Computed values

Within r2SCAN molecular dynamics, the recoil ejection of MgF2 from the surface of F-modified MgO(100) (O → 2 F, 0.7 per nm²), initially bare (one trajectory at a recoil energy of 11.7 eV, collective outward-normal kick to MgF2 including bridging ligands, 4 Mg-O and 5 F-Mg surface bonds, Mg 1.41 Å below the highest atom, 1.41 nm² cell, 0 K) is found to have a maximum retarding force on the recoiling MgF2 fragment of 4.69 eV/Å, a Δz of MgF2 at F_max of 1.30 angstrom, a θ of ejected MgF2 (from the normal, on clearing the surface) of 17 degrees, an E_∥ of MgF2 as it clears the surface of 0.05 eV, a rovibrational kinetic energy of MgF2 as it clears the surface of 0.41 eV and a total kinetic energy of the slab atoms at the moment the MgF2 comes clear of 1.04 eV.